Computed values

According to r2SCAN, In on the As site near the interface of HfO₂ on In-terminated InAs(001) (1.1 Å into the InAs from interface 2, the lower cation-terminated (001) face of InAs against HfO2, at a site bonded to 4 In) (remark: one site in one model; shallow levels aren't counted; includes a wider rearrangement of the stack) has a charge state stable throughout the band gap of InAs of 4 e.